Computed values

DFT (r2SCAN) run on hexagonal La2O3, Ar interstitial finished: Bader charge of the Ar atom in charge state 0 = -0.05 e
DFT (r2SCAN) run on β-Ga2O3 in C2/m, interstitial Ar (remark: the guest may have taken a host atom's site) finished: Bader charge of the Ar atom in charge state +2 = -0.01 e
DFT (r2SCAN) run on ferroelectric orthorhombic O2Zr, Ar interstitial (remark: this charge state isn't settled) finished: Bader charge of the Ar atom in charge state -2 = -0.05 e
DFT (r2SCAN) run on Si, Ar interstitial (remark: may be far off, from a poor partition) finished: Bader charge of the Ar atom in charge state 0 = -0.25 e
DFT (r2SCAN) run on MgO, Ar interstitial finished: Bader charge of the Ar atom in charge state 0 = -0.18 e
DFT (r2SCAN) run on CuAu-I Ga0.5Al0.5As, Ar interstitial, chemically ordered alloy finished: Bader charge of the Ar atom in charge state 0 = -0.21 e
DFT (r2SCAN) run on rutile O2Ti in #136, Ar interstitial finished: Bader charge of the Ar atom in charge state 0 = -0.02 e
DFT (r2SCAN) run on α-N4Si3, Ar interstitial (remark: may be far off, from a poor partition) finished: Bader charge of the Ar atom in charge state 0 = -0.07 e, Bader charge of the Ar atom in charge state -2 = -0.08 e
DFT (r2SCAN) run on bixbyite In2O3 in #206, Ar interstitial (remark: this charge state isn't settled) finished: Bader charge of the Ar atom in charge state +3 = 0.04 e, Bader charge of the Ar atom in charge state +1 = 0.00 e